DFT results

Compound  Symmetry  System  Theory  Remark  Ionization potential (IP) [eV]
Ba5PdHf4O14  P4/m  (001) surface  r2SCAN+rVV10  -  3.5
triclinic SrMgMo4O14  P-1  (001) slab  r2SCAN meta-GGA  -  7.8
pyrite-type manganese diselenide  -  (100) slab  r2SCAN meta-GGA  -  5.2
orthorhombic GdAuO3  Pnma  (010) slab  r2SCAN meta-GGA  -  5.6
tetragonal MgNiO2  I4_1/amd  (001) slab  r2SCAN+U  -  5.1
orthorhombic NaMgBi  Pbca  (001) slab  r2SCAN meta-GGA  -  3.3
NaAuO2  C2/m  (10-1) surface  r2SCAN meta-GGA  -  5.6
Y2SbO4(AsO4)  P2/c  (010) surface  r2SCAN meta-GGA  -  7.5
orthorhombic Rb2WO3(SeO3)  Pnma  (001) slab  r2SCAN meta-GGA  -  5.9
orthorhombic PrFeOS2  Pbcm  (011) slab  r2SCAN meta-GGA  4f levels left out  5.2
ErGaO3  P63cm  (11-20) surface  r2SCAN meta-GGA  4f levels left out  6.2
tetragonal BiZnAlSe4  P4/nnc  (110) slab  r2SCAN+rVV10  -  5.3
Sn2SiS4  P21  (10-1) surface  r2SCAN+rVV10  -  5.4
triclinic Re4PS8Br2  P-1  (001) slab  r2SCAN+rVV10  -  6.1
Ca3MgGeN4  Pnna  (001) surface  r2SCAN meta-GGA  -  3.3
monoclinic ordered Mg0.25Cd0.5Zn0.25Sb  P2_1  (001) slab  r2SCAN meta-GGA  -  4.7
trigonal InSiS3  P-31m  (0001) slab  r2SCAN+rVV10  -  6.5
BeTe  P63mc  (11-20) surface  r2SCAN meta-GGA  -  5.6
rhombohedral hafnium selenite (Hf(SeO3)2)  R-3  (0001) slab  r2SCAN+rVV10  -  6.0
hexagonal Cs3Bi2V3O12  P6_3  (11-20) slab  r2SCAN meta-GGA  -  5.5
monoclinic Li4Sr3Ge2N6  C2/m  (201) slab  r2SCAN meta-GGA  -  3.0
monoclinic LiCaMgAlS4  Pc  (010) slab  DFT (PBEsol)  -  5.4
tetragonal Na5(CN2)2(N3)  I4/mmm  (001) slab  r2SCAN meta-GGA  -  2.7
orthorhombic copper manganese arsenide (MnCuAs)  Pnma  (210) slab  r2SCAN meta-GGA  -  4.4